Calculated properties

Task: estimate the r2SCAN+rVV10 result for dicobalt hexacarbonyl tert-butylacetylene adsorbed on fluorinated rutile SnO2(110), with 4.7 terminal F and 4.7 bridging F per nm² (coverage 0.78 per nm², intact) (remark: the gap nearly closes, so it's sensitive to the cell and method).
Answer: nonlocal vdW term of the adsorption energy -0.70 eV